Simulation summary

Calculations on ilmenite AgSbO3 in R-3 with derived from the RPA on formation and cohesion (on r2SCAN's orbitals) yield a RPA-calculated energy of formation per atom of oxygen of -1.91 eV. Calculations on SnGeTe2 in R-3m with r2SCAN+rVV10 yield a modulus of elasticity in shear of 39 GPa and a Young's modulus E of 92 GPa. Calculations on In2Ge2O7 in Fd-3m with r2SCAN yield a B0 of 229 GPa. Calculations on LiTb2RuO6 in P21/c with r2SCAN+rVV10 (remark: 4f moments left out) yield a magnetic moment of 0.00 μ_B/atom. Calculations on Th2B2C3 in C2/m with r2SCAN yield a B0 of 165 GPa. Calculations on Ba2AlH7 in C2/c with r2SCAN+rVV10 yield a magnetic moment of 0.00 μ_B/atom. Calculations on orthorhombic silicon disulfide in Ibam with HSE06 yield a theoretical energy band gap of 4.02 eV. With r2SCAN, we obtain for Ta2MoOs in F-43m a heat of formation of -0.14 eV per atom. Calculations on CoNi3Si4 in P21/m with PBEsol+DMFT at 600 K with a fixed double counting, paramagnetic yield a DMFT gap in the paramagnetic phase of 0.0 eV, a DMFT mass enhancement 1/Z of 1.19, a γ_DMFT per f.u. of 5.8 mJ/(mol K²), an equal-time local moment from DMFT of 1.322 Bohr magnetons and a local magnetic moment at long times in dynamical mean-field theory of 0.08 Bohr magnetons. With r2SCAN, we obtain for the (101) surface of PtIn in C2/m a surface energy of 1.16 J/m². With r2SCAN+rVV10, we obtain for aluminum metaphosphate (AlP3O9) in Cc a heat of formation of -2.58 eV per atom. Calculations on NiGeP in P21/c with r2SCAN yield a cell volume per atom of 14.4 Å^3/atom.